Simulation summary

PdNi3 (space group Cmmm); DFT-PBEsol; density of states within about 0.2 eV of the Fermi level 1.712 states/eV per atom; spin polarisation near the Fermi level -80.51 %; largest spin moment on one atom 0.798 μB
Pb2TiTaO6 (space group P4/mmm), [100] axis strained by +1%, remaining dimensions unchanged; DFT-PBEsol; density of states within about 0.2 eV of the Fermi level 0.296 states/eV per atom; spin polarisation near the Fermi level 17.23 %; energy relative to the unstrained cell 1.145 meV/atom; uniaxial stress, positive in tension 3.364 GPa
Cu6SnSi (space group Pmm2), uniaxially strained by +2.4% along [010]; AM05; density of states within about 0.2 eV of the Fermi level 0.240 states/eV per atom; energy relative to the unstrained cell 1.875 meV/atom; uniaxial stress, positive in tension 1.978 GPa
NbWS4 (space group Cm), uniaxially strained by +1.6% along [001]; PBE+D3(BJ); density of states within about 0.2 eV of the Fermi level 0.446 states/eV per atom; energy relative to the unstrained cell 2.511 meV/atom; uniaxial stress, positive in tension 3.148 GPa
RhIrO4 (space group Cmmm), at 4 GPa; DFT-PBEsol; density of states within about 0.2 eV of the Fermi level 0.494 states/eV per atom
TaMnSi (space group P-62m); DFT-PBEsol; density of states within about 0.2 eV of the Fermi level 0.598 states/eV per atom; spin polarisation near the Fermi level 38.68 %; largest spin moment on one atom 0.644 μB
NaPb3 (space group P4/mmm); DFT-PBEsol (remark: doubtful); density of states within about 0.2 eV of the Fermi level 0.504 states/eV per atom; mean Fermi velocity 5.497 10⁵ m/s
HfCoNiSi2 (space group I-4m2), (001) plane strained biaxially by -2.4%; WC; density of states within about 0.2 eV of the Fermi level 0.677 states/eV per atom
NbP (space group P63/mmc); DFT-PBEsol; density of states within about 0.2 eV of the Fermi level 0.496 states/eV per atom; mean Fermi velocity 4.326 10⁵ m/s; shear modulus (Hill average) 39.04 GPa; Young's modulus (Hill average) 107.6 GPa; energy relative to the I41md structure 519.6 meV/atom; Poisson's ratio (Hill average) 0.378
Ni2PAs (space group P-6m2), biaxially strained by +3% in the (0001) plane, cell otherwise fixed; DFT (LDA); density of states within about 0.2 eV of the Fermi level 0.595 states/eV per atom; energy relative to the unstrained cell 27.77 meV/atom; mean in-plane stress, positive in tension 10.49 GPa
PtSi (space group P213), at the lattice parameters of CoSi; DFT-PBE (remark: doubtful); density of states within about 0.2 eV of the Fermi level 0.253 states/eV per atom
HfTaTi2Si4 (space group Pmmm); DFT-PBEsol; density of states within about 0.2 eV of the Fermi level 0.564 states/eV per atom
Ru3Co4Ni (space group Amm2); DFT (LDA); density of states within about 0.2 eV of the Fermi level 1.205 states/eV per atom; spin polarisation near the Fermi level -4.79 %; largest spin moment on one atom 1.422 μB
ZnPt (space group P213); WC; density of states within about 0.2 eV of the Fermi level 0.403 states/eV per atom
Fe2CuNi5 (space group Pmmm); PW91; density of states within about 0.2 eV of the Fermi level 0.746 states/eV per atom; spin polarisation near the Fermi level -53.24 %; largest spin moment on one atom 2.921 μB
β1-Ni3Si, (111) plane strained biaxially by +1.2%; DFT-PBE (remark: doubtful); density of states within about 0.2 eV of the Fermi level 0.467 states/eV per atom
La2CoSnO6 (space group P4/mmm), at p = 3 GPa; DFT-PBEsol (remark: doubtful: the k-mesh, or the interpolation on it, may be too coarse); density of states within about 0.2 eV of the Fermi level 0.166 states/eV per atom; spin polarisation near the Fermi level -16.80 %
ZrAl (space group P4/mmm); vdW-DF-C09; density of states within about 0.2 eV of the Fermi level 0.748 states/eV per atom; mean Fermi velocity 4.902 10⁵ m/s
TaN (space group P63/mmc); DFT-PBE; density of states within about 0.2 eV of the Fermi level 0.170 states/eV per atom; mean Fermi velocity 4.088 10⁵ m/s; shear modulus (Hill average) 214.2 GPa; Young's modulus (Hill average) 530.4 GPa; elastic constant C11 637.8 GPa; elastic constant C12 223.4 GPa; vs experiment: TaN (hexagonal): Young's modulus = 590 GPa
HfTiVN3 (space group P3m1), +1.6% biaxial strain in the (10-10) plane; AM05; density of states within about 0.2 eV of the Fermi level 0.491 states/eV per atom; energy relative to the unstrained cell 8.580 meV/atom; mean in-plane stress, positive in tension 8.626 GPa
In2Cu (space group Fm-3m), at 20 GPa, starting from the Fm-3m structure; DFT (LDA); density of states within about 0.2 eV of the Fermi level 0.268 states/eV per atom; mean Fermi velocity 13.43 10⁵ m/s
AuCuNiSn (space group Pmm2); DFT-r2SCAN; density of states within about 0.2 eV of the Fermi level 0.407 states/eV per atom
SnGe (space group P63/mmc); PW91; density of states within about 0.2 eV of the Fermi level 0.517 states/eV per atom; mean Fermi velocity 10.68 10⁵ m/s
ThCrSe3 (space group Cmcm); DFT-PBEsol; density of states within about 0.2 eV of the Fermi level 0.554 states/eV per atom; spin polarisation near the Fermi level 58.17 %; largest spin moment on one atom 2.959 μB